Relaxed structures from a DFT study of these cases:
- H2O adsorbed on a full inhibitor layer of 3-hexyne (bound by hexyne → C6H9* + H*; 2.6 per nm²) on bare C54-TiSi2(001)
- the reaction C6H9* + H2O → hexyne + OH* at a full inhibitor layer of 3-hexyne (bound by hexyne → C6H9* + H*; 2.6 per nm²) on bare C54-TiSi2(001)

They can include metastable forms and reference structures, such as a clean host or a free molecule. Learned potentials proposed many of the starting structures, and made any amorphous part.

A slab (C18H32OSi64Ti32), relaxed in r2SCAN+rVV10 with the first 48 atoms held:
147
Lattice="12.5473 0 0 -1.763 12.492 0 0 0 27.5" pbc="T T F"
Si 4.962 0.254 6
Ti 2.242 0.781 6
Si 12.07 1.307 6
Si 9.447 1.816 6
Ti 6.727 2.342 6
Si 4.008 2.869 6
Si 1.384 3.377 6
Ti 11.212 3.904 6
Si 8.493 4.43 6
Si 5.869 4.939 6
Ti 3.15 5.465 6
Si 0.43 5.992 6
Si 10.354 6.5 6
Ti 7.634 7.027 6
Si 4.915 7.553 6
Si 2.292 8.062 6
Ti -0.428 8.588 6
Si 9.4 9.115 6
Si 6.776 9.623 6
Ti 4.057 10.15 6
Si 1.338 10.676 6
Si -1.286 11.184 6
Ti 8.542 11.711 6
Si 5.822 12.238 6
Ti 0 0 8.127
Si 9.828 0.527 8.127
Si 7.204 1.035 8.127
Ti 4.485 1.562 8.127
Si 1.765 2.088 8.127
Si 11.689 2.596 8.127
Ti 8.97 3.123 8.127
Si 6.25 3.65 8.127
Si 3.627 4.158 8.127
Ti 0.907 4.684 8.127
Si 10.735 5.211 8.127
Si 8.112 5.719 8.127
Ti 5.392 6.246 8.127
Si 2.673 6.773 8.127
Si 0.049 7.281 8.127
Ti 9.877 7.808 8.127
Si 7.158 8.334 8.127
Si 4.534 8.842 8.127
Ti 1.815 9.369 8.127
Si -0.905 9.896 8.127
Si 9.019 10.404 8.127
Ti 6.299 10.931 8.127
Si 3.58 11.457 8.127
Si 0.956 11.965 8.127
Si 9.913 4.205 10.244
Si 1.85 5.718 10.238
Si 10.793 8.841 10.243
Ti 6.249 0.031 10.339
Si 3.509 0.523 10.263
Si 0.888 1.002 10.274
Ti 10.766 1.561 10.263
Si 8.02 2.077 10.283
Si 5.399 2.623 10.335
Ti 2.681 3.141 10.286
Si 0.01 3.657 10.255
Ti 7.197 4.682 10.318
Si 4.461 5.224 10.289
Ti -0.84 6.23 10.283
Si 8.989 6.744 10.288
Si 6.352 7.26 10.256
Ti 3.614 7.793 10.258
Si 0.92 8.332 10.284
Ti 8.091 9.352 10.277
Si 5.375 9.883 10.259
Si 2.763 10.355 10.321
Ti 0.015 10.911 10.26
Si 9.837 11.466 10.31
Si 7.222 11.966 10.269
Si 10.415 3.043 12.285
Si 11.236 7.682 12.324
Si 8.654 7.972 12.35
Si 11.017 0.259 12.409
Ti 8.428 0.757 12.438
Si 2.993 1.707 12.355
Ti 0.383 2.263 12.369
Si 8.017 3.391 12.356
Si 2.226 4.502 12.422
Si -0.248 4.82 12.367
Si 6.679 6.094 12.37
Si 4.138 6.479 12.371
Ti 1.432 7.038 12.392
Ti 5.991 8.611 12.398
Si 0.374 9.596 12.384
Ti 10.334 10.138 12.449
Si 7.67 10.667 12.399
Si 4.938 11.132 12.382
Si -0.362 12.201 12.389
Si 5.371 1.234 12.517
Ti 4.743 3.834 12.522
Si 3.435 8.975 12.517
Ti 2.218 11.646 12.452
Ti 9.551 5.5 12.616
H 6.991 9.773 13.603
H 5.615 11.995 13.561
H 4.968 0.088 13.682
C 12.295 0.674 13.745
C 7.464 2.281 13.735
H 3.129 4.049 13.674
C 2.062 8.629 13.757
C 6.031 2.362 13.9
C 1.414 9.947 13.885
C -1.468 11.813 13.868
H 1.812 6.532 14.343
H 9.195 1.123 14.355
H 0.079 2.744 14.376
O 9.545 5.52 14.471
C 10.712 10.8 14.736
C -0.146 1.722 14.822
C 8.427 1.844 14.806
C 1.956 7.563 14.815
H -1.185 9.93 14.818
C 1.721 10.953 14.777
C 5.32 3.053 14.85
H 1.025 11.781 14.883
H 4.264 2.823 14.968
H 9.086 2.664 15.122
H 9.545 6.277 15.059
H 11.437 1.919 15.305
H 2.912 7.401 15.326
H -0.144 7.823 15.276
H 1.917 1.352 15.359
H 3.575 10.15 15.514
H 8.957 11.759 15.512
H 6.959 4.224 15.609
H 7.149 0.325 15.672
C 0.809 7.747 15.805
C 2.767 10.808 15.844
C 9.66 10.97 15.793
C 0.948 1.455 15.853
C 5.928 3.972 15.867
H 5.355 4.902 15.928
H 9.091 10.049 15.935
C 7.816 1.124 16.001
H 3.196 11.776 16.106
H 0.749 0.537 16.405
H 0.942 8.654 16.394
H 0.749 6.895 16.485
H 8.598 0.681 16.62
H 7.244 1.813 16.62
H 1.016 2.281 16.563
H 2.345 10.382 16.762
H 10.089 11.238 16.767
H 5.918 3.535 16.872

A molecule (C6H10), relaxed in r2SCAN+rVV10:
16
C6H10
C -2.205 1.781 0.598
C -2.058 0.405 -0.058
C -0.673 0.049 -0.32
C 0.485 -0.21 -0.529
C 1.878 -0.561 -0.753
C 2.388 -1.623 0.226
H -3.256 2.008 0.781
H -1.789 2.558 -0.043
H -1.674 1.811 1.55
H -2.621 0.383 -0.997
H 1.999 -0.919 -1.781
H 2.494 0.34 -0.672
H 1.805 -2.539 0.137
H 2.304 -1.269 1.253
H 3.434 -1.857 0.025
H -2.511 -0.358 0.583
